{"compound": "isolated slab with 8 metal-atom layers built from bulk P21/c ZrO₂ in the (011) orientation", "system": "O → 2 F substitution, 1 per 38 Å² on each side", "method": "r²SCAN+rVV10", "remark": "not checked against measurements; the k-mesh can miss a band edge", "IP (average of both sides) [eV]": 8.20, "electron affinity referenced to the mean vacuum level of the two surfaces [eV]": 3.95, "calculated band gap (counting any surface states) [eV]": 4.25}
{"compound": "isolated slab with 8 metal-atom layers built from bulk P21/c Hf₀.₅Zr₀.₅O₂ in the (-101) orientation", "system": "alternate-plane Hf/Zr ordering, ε_biaxial = +3%, bare surfaces", "method": "one-shot HSE06 on r²SCAN+rVV10 orbitals and geometries", "remark": "this method missed its lab check; the k-mesh can miss a band edge", "average bulk-referenced IP of the two surfaces [eV]": 7.27}
{"compound": "isolated slab with 8 metal-atom layers built from bulk P21/c HfO₂ in the (001) orientation", "system": "each surface carrying 2 added H₂O per 26 Å²", "method": "r²SCAN+rVV10", "remark": "the same calculation in HSE06 missed its lab check; sensitive to the arrangement of H; the k-mesh can miss a band edge", "average bulk-referenced IP of the two surfaces [eV]": 6.29}